{"formula": "SnSiTe", "sg": "P4/nmm", "case": "Se substituting for Te, 1 in 8", "xc": "optB86b-vdW", "electronic density of states near the Fermi level (within about 0.4 eV) [states/eV per atom]": 0.404}
{"formula": "6H-zinc sulfide (10-10) surface", "case": "d_slab = 10.8 Å", "xc": "DFT-LDA", "calculated min. direct gap [eV]": 0.972, "experiment": "bulk ZnS (6H, P63mc): band gap = 3.84 eV"}
{"formula": "HfZrS3Se", "sg": "P3m1, #156", "case": "neutral native Se interstitial, cell size N_atoms = 24", "xc": "HSE", "calculated largest Eg near the Fermi energy [eV]": 1.183, "calculated occupied-unoccupied gap [eV]": 1.183}
{"formula": "FePd2Ni4 (100) surface", "sg": "C2/m, #12", "case": "d_slab = 12.7 Å", "xc": "r²SCAN", "E_vac − EF [eV]": 4.5}
{"formula": "Pd2Si", "sg": "P31m", "case": "Bi substituting for Si (site 2 of 2), 1 in 9", "xc": "GGA-PBEsol", "electronic density of states near the Fermi level (within about 0.4 eV) [states/eV per atom]": 0.183}
{"formula": "ordered Ge1.5Si1.5N4", "sg": "P-6, #174", "case": "neutral Si antisite on the Ge site, 28-atom supercell, elemental reference states", "xc": "GGA-PBE", "formation enthalpy [eV]": -2.3}
{"formula": "CaCd2P2 (11-20) surface", "sg": "P-3m1, #164", "case": "d_slab = 4.3 Å", "xc": "PBE+D3(BJ)", "surface energy σ [J/m2]": 1.0}
{"formula": "NbSnS3Se", "sg": "P3m1", "xc": "r²SCAN+rVV10", "electronic density of states near the Fermi level (within about 0.4 eV) [states/eV per atom]": 0.303}
{"formula": "ordered Sc0.75In0.25N", "sg": "C2/m, #12", "xc": "GGA-PBEsol", "shortest interatomic distance [Å]": 2.199}
{"formula": "alpha-Zr", "sg": "P63/mmc", "case": "(0001) surface, 12.9 Å film", "xc": "r²SCAN", "electronic density of states near the Fermi level (within about 0.2 eV) [states/eV per atom]": 1.149}
{"formula": "gallium phosphide (GaP)", "case": "(110)-oriented film, around 12 angstroms thick, outermost phosphorus swapped out for antimony", "xc": "GGA-PBE", "EA [eV]": 3.8}
{"formula": "Al2Cu (0001) surface", "sg": "P-3m1, #164", "case": "d_slab = 6.2 Å", "xc": "DFT-LDA", "remark": "doubtful: it includes the strain energy of another functional's geometry", "surface energy σ [J/m2]": 1.4}
{"formula": "Hf2ZrS6", "sg": "C2/m", "case": "sheet, 1 layer", "xc": "vdW-DF-C09", "EA [eV]": 5.3}
{"formula": "SnSSe", "sg": "P63mc, #186", "case": "two-dimensional crystal, 2 ML", "xc": "PBE+D3(BJ)", "mean nearest-neighbour distance [Å]": 2.642, "thickness excluding van der Waals radii [Å]": 9.065, "avg. interlayer spacing [Å]": 5.985}
{"formula": "Al4TaNb3O16", "sg": "Immm, #71", "case": "neutral Nb antisite on the Al site (site 2 of 2), 24-atom supercell, elemental reference states", "xc": "LAK", "remark": "doubtful: it includes the strain energy of another functional's geometry", "formation enthalpy [eV]": 1.5}
{"formula": "NiCuAl2 (110) surface", "sg": "P4/mmm, #123", "case": "d_slab = 6.2 Å", "xc": "DFT-LDA", "remark": "doubtful: it includes the strain energy of another functional's geometry", "surface energy σ [J/m2]": 1.7}
{"formula": "Be4HfTi3Si4", "sg": "P2/m", "case": "neutral Si vacancy (site 2 of 2), 24-atom cell, from the pure elements", "xc": "GGA-PBEsol", "formation enthalpy [eV]": 3.1}
{"formula": "GeSiCSn", "sg": "P3m1", "case": "Sb substituting for Sn, 1 in 9", "xc": "GGA-PBEsol", "unit cell dimension a [Å]": 3.720, "unit-cell parameter c [Å]": 6.161, "average bond length at the dopant site (3 nearest neighbors) [Å]": 2.269, "volume change per atom [%]": 0.608}
{"formula": "ordered PtGe0.5Si0.5 (100) surface", "sg": "Pmma, #51", "case": "d_slab = 7.5 Å", "xc": "GGA-PBE", "E_vac − EF [eV]": 4.9}
{"formula": "boehmite (HAlO2)", "sg": "Cmc21, #36", "case": "neutral H monovacancy, cell size N_atoms = 32", "xc": "vdW-DF-C09", "net spin magnetic moment per cell [μB]": 0.998, "largest local spin magnetic moment μ_spin [μB]": 0.554}
{"formula": "cesium chloride (CsCl)", "case": "(110)-oriented film, around 14 angstroms thick, outermost chlorine swapped out for fluorine", "xc": "GGA-PBEsol", "EA [eV]": 0.7}
{"formula": "layered Li2MnO3", "sg": "C2/m, #12", "case": "neutral Li monovacancy (site 1 of 3), 36-atom supercell, elemental reference states", "xc": "WC", "remark": "doubtful: it includes the strain energy of another functional's geometry", "formation enthalpy [eV]": 4.4}
{"formula": "HfZrS2Se2", "sg": "C2/m", "case": "sheet, 2 layers", "xc": "optB86b-vdW", "EA [eV]": 5.5}
{"formula": "Pd3B", "sg": "Pnma", "case": "(001) surface, 7.2 Å film", "xc": "r²SCAN+rVV10", "remark": "doubtful: it includes the strain energy of another functional's geometry", "surface energy σ [J/m2]": 1.8}